We ran r2SCAN on polar orthorhombic (Pca21) ZrO2 with Gd on 6.25% of the cation sites and compensating vacancies on 1.56% of the O sites ((001) film at 0% biaxial strain, one quasi-random Zr30Gd2O63 cell, uniform polarization reversal through the tetragonal structure) (remark: the same calculation in r2SCAN+rVV10 missed its lab check; real films switch at far lower fields) and found that its intrinsic coercive field from the maximum slope of the switching path, forward is 5.9 MV/cm and its intrinsic switching field from the maximum slope of the energy path, backward is 4.2 MV/cm.
When the gas-phase dissociative ionization e⁻ + RuCp(dmpd) → Ru(dmpd) + Cp⁺ + 2 e⁻ (dmpd: 2,4-dimethylpentadienyl) is calculated with B2GP-PLYP-D3(BJ)//ωB97X-D3(BJ) (remark: not checked against measurements), the thermochemical onset at 0 K is 13.92 eV.
When Ag on Ir's site in Ir (Fm-3m) is calculated with RPBE on r2SCAN geometries (remark: not checked against measurements), the Ag defect formation energy (reference: elemental bulk Ag) is 1.51 eV.
We ran HSE06 on a Si atom (bonded to 1 H at 1.48 Å, 1 O at 1.66 Å and 2 Si at 2.35 to 2.36 Å; 0.4 Å into the Si from the Si/SiO2 interface at the channel's upper face) in a stack of Si(001)/nitrided SiO2/HfO2 stack (remark: one small model of the interface) and found that its IAO partial charge on Si in the ground state is 0.70 e.
When P(Cd) in hawleyite (cadmium(II) sulfide) (μ_P − μ_P(elemental) = 0 eV, μ_Cd − μ_Cd(elemental) = 0 eV) is calculated with r2SCAN with HSE06 band edges (remark: an unsure finite-size correction; not checked against measurements), the formation energy (charge +3, Fermi level at VBM) is 0.06 eV.
We ran r2SCAN on cubic zirconium trialuminide (remark: not checked against measurements) and found that its specific Sharvin conductance, (001) plane is 0.772 ×10¹⁵ S/m², its specific Sharvin conductance, (110) plane is 0.769 ×10¹⁵ S/m², its specific Sharvin conductance, (111) plane is 0.762 ×10¹⁵ S/m² and its average Sharvin conductance per unit area over all plane orientations is 0.772 ×10¹⁵ S/m².
When dissociative electron ionisation of an isolated MoO2F molecule giving neutral MoOF, O⁺ and 2 outgoing electrons is calculated with B2GP-PLYP-D3(BJ)//ωB97X-D3(BJ) (remark: not checked against measurements), the thermochemical onset at 0 K is 20.12 eV.
We ran CCSD(T)//ωB97X-D3(BJ) on the gas-phase dissociative electron attachment e⁻ + Rh(CO)(NO) → Rh(NO)⁻ + CO (remark: not checked against measurements; some of this molecule's thresholds have a large triples correction) and found that its thermochemical onset at 0 K is 0.89 eV.
We ran HSEsol on the Sn(Ga)–Li(Zn) pair in indium gallium zinc oxide (P2/m, no. 10) (cation-ordered cell, minimum-energy defect configuration for every charge state) (remark: the pair may not be bound; not checked against measurements) and found that its relaxation volume at charge +2, Fermi level at the top of the valence band is 12.1 Å^3 and its relaxation volume of the defect with charge +2, electron chemical potential at the CBM is 19.4 Å^3.
When gaseous CoO(OH)2 (name: dihydroxooxocobalt) is calculated with B2GP-PLYP-D3(BJ)//ωB97X-D3(BJ) (remark: the doublet is spin-contaminated, so the true gap may differ much), the ΔE_elec (doublet − quartet) is 0.36 eV.
When the bond scission of adsorbed AlH(CH3) that gives AlH* and CH3* on the Al-terminated (110) surface of Al3Ti is calculated with optB88-vdW//rev-vdW-DF2 (remark: this method puts whole depositions too far uphill), the surface reaction energy ΔE, each adsorbate in its own cell is 0.52 eV.
We ran ωB97X-D3(BJ) on gaseous W(O)H2⁺ (doublet, cation of: dihydridooxotungsten) and found that its W–O interatomic distance is 1.631 angstrom, its tungsten–hydrogen distance (centre to ligand) is 1.676 angstrom, its angle H-W-H is 103 degrees and its hydrogen–tungsten–oxygen angle is 97 degrees.
We ran one-shot HSE06 on r2SCAN+rVV10 orbitals and geometries on a free-standing (001) film of 6 cation layers cut from anatase (I41/amd) TiO2 (2×2 cell, with 3 HCl taken up on each face per 57 Å² cell) (remark: not checked against measurements; sensitive to the arrangement of H; one-shot gaps come out too wide in this compound; the k-mesh can miss a band edge) and found that its electron affinity of the surface with the higher vacuum level is 5.05 eV, its depth of the conduction band minimum below the lower of the two surface vacuum levels is 5.02 eV and its calculated band gap (counting any surface states) is 3.41 eV.
When Hg2Sr (Imma, no. 74) (structure optimized with r2SCAN, axes chosen so that c > b > a) is calculated with r2SCAN+SOC + Boltzmann transport with a constant mean free path (remark: not checked against measurements), the three-axis-averaged transverse orbital Δρ/ρ(0) at Bℓ = 100 T nm (ℓ the mean free path) is 2.4 %, the three-axis-averaged transverse orbital Δρ/ρ(0) at Bℓ = 1000 T nm (ℓ the mean free path) is 56 %, the longitudinal orbital MR (three-axis average, field × mean free path = 100 T nm) is 0.88 % and the longitudinal orbital MR (three-axis average, field × mean free path = 1000 T nm) is 19 %.
We ran HSE06 on a Si dangling bond (backed by three Si) near the interface of Al2O3 on Si(001) (0.9 Å into the Si from interface 1, the upper (001) face of Si against Al2O3, total charge +1, reaction: Si-H + H on an anion → bare Si + H2) (remark: one path at one site in one model; the end was held apart, and is no minimum; a doubtful saddle; no saddle lies above both ends; this method missed its lab check) and found that its reverse barrier is 0.00 eV.
We ran B2GP-PLYP-D3(BJ)//ωB97X-D3(BJ) on the gas-phase dissociative ionization e⁻ + MgCpBr → MgCp⁺ + Br + 2 e⁻ (remark: not checked against measurements) and found that its thermochemical onset at 0 K is 10.83 eV.